First-principles data

According to LDA, substitutional Zn on the Ag site (Zn_{Ag}) in rock salt silver chloride in Fm-3m (1 out of 16) (remark: doubtful) has a ΔE_sub of 0.03 eV.

According to MACE-MPA-0 (machine-learned potential), substitutional Sn on the Ge site (Sn_{Ge}) in cubic germanium nitride (Ge3N4) in I-43d (1 out of 12) has a ΔE_sub of 0.71 eV.

According to r²SCAN, substitutional Cd on the Mg site (Cd_{Mg}) (site 1 of 2) in tetragonal Zn2Mg3O5 in I4/mmm (1 out of 15) has a ΔE_sub of 4.13 eV.

At the PET-OMat-S (machine-learned potential) level, substitutional Al on the Si site (Al_{Si}) (next to 4 Pd, 4 Si and 3 Ti) in orthorhombic PdTiSi2 in Pmn21 (1 out of 16) shows a ΔE_sub of -0.61 eV.

At the PBEsol level, substitutional S on the N site (S_{N}) (site 4 of 4) in alpha-silicon nitride (1 out of 16) (remark: doubtful: it includes the strain energy of another functional's geometry) shows a ΔE_sub of 4.73 eV.

According to LDA, substitutional Sn on the As site (Sn_{As}) in rhombohedral Sb3AsSe3 in R3m (1 out of 4) has a ΔE_sub of -0.33 eV.

According to PBEsol, Bi substituting for Si (site 5 of 5) in HfSi5N8 in Pm (1 in 15) (remark: doubtful: it includes the strain energy of another functional's geometry) has a ΔE_sub of 7.28 eV.

According to PBEsol, Sn substituting for Hf in rock-salt HfN in Fm-3m (1 in 27) (remark: doubtful) has a ΔE_sub of 6.35 eV.